Calculated properties

Crystal, Case, Theory, Energy of the S = 1/2 state relative to the S = 3/2 state [kJ/mol], Energy of the S = 5/2 state relative to the S = 3/2 state [kJ/mol]
gaseous Co(iPr-amd)2, "from the crystal with space group C2/c, 2 formula units per primitive cell, an ordered model of a disordered crystal", r2SCAN on an unrelaxed geometry taken from a crystal, 87, 340